DFT results

- Ca4Mg (110) surface (#87), 20.3 Å thick layer: rev-vdW-DF2 theoretical energy gap 0.00 eV
- MgVI4 (P2/m): PBEsol+DMFT theoretical energy gap 2.45 eV
- Fe3Co2Pt (10-10) surface (#164), 3.5 Å thick layer: HSE06 theoretical energy gap 0.00 eV
- KClF2 (11-20) surface (#166), 6.5 Å thick layer: HSEsol theoretical energy gap 5.14 eV
- TaGaOCl4 (#5), sheet, layer count 3: LDA theoretical energy gap 1.72 eV
- Au2Ga2Sn (0001) surface (#194), 19.1 Å thick layer: r²SCAN theoretical energy gap 0.00 eV
- Mg4Pd5Au (110) surface (#123), 4.5 Å thick layer: PBEsol theoretical energy gap 0.00 eV
- scandium aluminate perovskite (#62): WC theoretical energy gap 4.68 eV
- Ca3Sn2PbHg3O6Cl6 (#8): r²SCAN theoretical energy gap 2.55 eV
- lithium zinc phosphate (100) surface (#82), 4.7 Å thick layer: PBEsol theoretical energy gap 3.95 eV
- Ba3FeSn2O9 (#164): PBEsol+DMFT theoretical energy gap 0.00 eV
- TiCoGa2, (001) film, about 9 Å thick, orientation given in the ordered crystal's axes, with silicon in place of the outermost gallium: r²SCAN theoretical energy gap 0.00 eV